When rhombohedral Ag3ZrF7 (silver zirconium fluoride) (space group R3m, no. 160) is calculated with LDA (remark: doubtful: it includes the strain energy of another functional's geometry), the formation energy from the elements is -2.35 eV atom⁻¹.
We ran PBEsol on monoclinic La-Co-Ni-Ga compound LaCoNiGa5 (space group C2/c, no. 15) and found that its formation energy from the elements is -0.53 eV atom⁻¹.
When Ge2Pb7C3 (space group Cm) is calculated with optB88-vdW (remark: doubtful: it includes the strain energy of another functional's geometry), the formation energy from the elements is 0.75 eV atom⁻¹.
We ran PBEsol on monoclinic Li2YScS4 (lithium yttrium scandium sulfide) (space group P2/m, no. 10) and found that its formation energy from the elements is -1.88 eV atom⁻¹.